Calculated properties

1. aqueous cleavage of the Si-O bond of Si-OH at a corner of the cube Si8O12, whose other corners bear H (a cluster model of SiO2) by HF, 3 further explicit waters, etchant at 1 mol/L, associative path: r²SCAN-D4/SMD//B3LYP-D4 (remark: this method missed its lab check) Gibbs energy change ΔG for forming the prereaction complex from the separated reactants at 25 °C 17.7 kJ/mol, G(adduct intermediate) − G(separated reactants) at 25 °C 8.8 kJ/mol, G<sub>rel</sub>(TS2) at 25 °C (Si–O bond rupture, isolated reactants = 0) 48.1 kJ/mol, G<sub>rel</sub> of the product complex (25 °C, reference: infinitely separated reactants) 17.9 kJ/mol
2. aqueous Ge(SiH<sub>3</sub>)<sub>2</sub>F-SiH<sub>3</sub> + OH⁻ reaction (Ge–Si cleavage, SiGe cluster model), 3 further explicit waters, etchant at 1 mol/L, associative path: LC-ωPBE-D3(BJ)/SMD//B3LYP-D4 (remark: this method missed its lab check) Gibbs energy change ΔG for forming the prereaction complex from the separated reactants at 25 °C 19.6 kJ/mol, ΔG‡(TS1) relative to separated reactants (Ge–O formation + 2 H transfers, 25 °C) 32.3 kJ/mol, Gibbs energy change from the separated reactants to the first intermediate (adduct) at 25 °C -14.9 kJ/mol, G<sub>rel</sub>(TS2) at 25 °C (Ge–Si bond rupture, isolated reactants = 0) 126.5 kJ/mol, Gibbs energy of the 2nd intermediate with respect to the infinitely separated reactants at 25 °C (bond ruptured, new group attached to the centre) 95.6 kJ/mol, Gibbs free energy of TS3 (H transfer) relative to the separated reactants at 25 °C 100.6 kJ/mol
3. aqueous cleavage of the Si-O bond of Si(OSi(OH)3)2(OH)-OSi(OH)3 (a cluster model of SiO2) by water, 3 further explicit waters, in pure water, associative path: ωB97M-V/SMD//B3LYP-D4 (remark: this method missed its lab check) Gibbs energy change ΔG for forming the prereaction complex from the separated reactants at 25 °C 1.9 kJ/mol, G(adduct intermediate) − G(separated reactants) at 25 °C 72.5 kJ/mol, ΔG<sub>TS2</sub> (Si-O breaking + H transfer, T = 25 °C, relative to the free reactants) 79.8 kJ/mol, G<sub>rel</sub> of the product complex (25 °C, reference: infinitely separated reactants) 21.7 kJ/mol
4. Si(OSiH<sub>3</sub>)<sub>2</sub>(SiH<sub>3</sub>)-H + OH⁻ (Si-H cleavage in water, Si native oxide cluster model), 3 further explicit waters, etchant at 1 mol/L, associative path: PBE0-D3(BJ)/SMD//B3LYP-D4 (remark: this method missed its lab check) Gibbs energy change ΔG for forming the prereaction complex from the separated reactants at 25 °C 38.0 kJ/mol, activation free energy ΔG‡ from the isolated reactants to TS1 at 25 °C (H transfer with formation of the Si-O bond) 41.6 kJ/mol, G(adduct intermediate) − G(separated reactants) at 25 °C 1.2 kJ/mol, Gibbs free energy of TS2 (Si–H cleavage and 2 H transfers) relative to the separated reactants at 25 °C 30.2 kJ/mol, G<sub>rel</sub> of the product complex (25 °C, reference: infinitely separated reactants) -100.9 kJ/mol